Calculated properties

LDA predicts that GaBNP in P-6m2 has an average volume per atom of 14.6 Å^3/atom.
PBEsol predicts that a Sr_Ba center in cubic barium difluoride in Fm-3m (1 of 8 replaced) (remark: doubtful: it includes the strain energy of another functional's geometry) has a ΔE_sub of -0.06 eV.
PBEsol predicts that the (110) surface plane of Heusler Ni2MnSn in Fm-3m (t_film = 8.4 Å) has an average nearest-neighbor distance ⟨dNN⟩ of 2.504 Å, a film thickness t from the outermost nuclear positions of 6.939 Å and a smallest interatomic separation of 2.454 Å.
PBEsol gives a Sc_Ti center in tetragonal TiMoAl6 in P4/mmm (-1.2% biaxial strain in the (001) plane, 1/4 doping) a ΔE_sub of 0.36 eV.
PBEsol predicts that a Vac_Ga^{0} center (site 1 of 4) in monoclinic Ga4AlPAs4 in Cm (30-atom simulation cell) has a calculated largest energy gap near the Fermi level of 0.867 eV and a calculated E_LUMO − E_HOMO of 0.000 eV.
r2SCAN predicts that a neutral O interstitial in Zr3TiO8 in I-42m (24-atom cell) has a calculated largest energy gap near the Fermi level of 3.467 eV and a calculated E_LUMO − E_HOMO of 3.467 eV.
PW91 gives the (110) surface plane of cubic niobium(IV) carbide (NbC) in F-43m (t_film = 6.8 Å) a WF of 3.98 eV. In experiments on NbC (Fm-3m), the work function is 3.8 eV.
PBE predicts that a Sb_Te center in cubic Hg3Te2Br2 in I213 (1 of 8 replaced) (remark: doubtful) has a net spin magnetic moment per cell of 1 μ_B.
MACE-MPA-0 (machine-learned potential) predicts that the (11-20) surface plane of WC-type niobium mononitride (t_film = 4.4 Å) has a surface energy γ of 2.49 J m-2.
r2SCAN predicts that ScGe in Cmcm (remark: doubtful: it includes the strain energy of another functional's geometry) has a formation enthalpy of -0.91 eV atom⁻¹.
HSE06@PBE gives a two-dimensional structure of monoclinic Mo2SSe3 in P2/m (thickness of 3 layers) (remark: doubtful) an ionization potential of 4.95 eV.
PBE+D3(BJ) predicts that a Sb_Te center in monoclinic Pt2SSe2Te in Pm (1 of 4 replaced) has a DOS within ~0.4 eV of EF of 0.281 states/eV per atom.